DFT results

Compound	Space group	System	Theory	Remark	Work function Φ [eV]
Hf3P	Cmcm	(010) surface, 5.1 Å film	SOGGA	-	4.04
TiNi2Sn	Fm-3m	(110) slab, 8.5 Å thick film	r2SCAN+rVV10	-	4.51
Sr2Ag2Ge	-	(010) film, about 12 Å thick (on the ordered crystal's own axes), with Au for the outermost Ag	mBEEF	-	3.10
Zr2Co2Au	P4/mbm	(100) slab, 6.9 Å thick film	DFT-r2SCAN	-	3.56
NiAgAl2	P4/mmm	(110) slab, 10.2 Å thick film	DFT-PBEsol	doubtful	4.68
Ba2Cu4Zn5	C2/m	(001) slab, 18.7 Å thick film	DFT-PBEsol	-	3.22
Hf2ZrVN4	R3m	(11-20) slab, 7.9 Å thick film	r2SCAN+SOC	-	3.43
TaW2B4	Immm	(100) slab, 7.7 Å thick film	TM	-	4.57
MnGa12	Im-3	(001) slab, 3.7 Å thick film	DFT-r2SCAN	-	4.21
UCuSb2	P4/nmm	(100) slab, 8.6 Å thick film	v2-sregTM	-	4.11
FeAuZn	P4/nmm	(110) slab, 8.3 Å thick film	HSE12s	-	4.67
NiTa2Se6	-	substitutional Bi on the Se site (site 2 of 3) in a sheet, site fraction 1/18	HISS	doubtful	5.28